First-principles data

DFT-PBEsol predicts that Ga5P2AsSb2 [Cm] has an electron effective mass of 0.04 mₑ. DFT-PBE predicts that ordered Mg0.875Cd0.125O [P2/m] has an electron effective mass of 0.34 mₑ. GLLB-SC gives MgCu2SnS4 [I-4] an electron effective mass of 0.19 mₑ. DFT-PBE gives HfGeO4 [I4_1/a] an electron effective mass of 0.75 mₑ.